DFT results

Formula; Space group; Case; Theory; Atomic volume [Å³ per atom]
PtPd2Ga; Fmmm, No. 69; -; r²SCAN; 14.9
Pb2In2S3Po2; P-3m1, No. 164; biaxial ε∥ = +1.6%, (0001) plane; rVV10; 29.7
YSc2InN; P4/mmm; -; SevenNet-0 (machine-learned potential); 19.7
nickel digermanide; Cmce, No. 64; biaxial ε∥ = -2%, (010) plane; MACE-MPA-0 (machine-learned potential); 15.0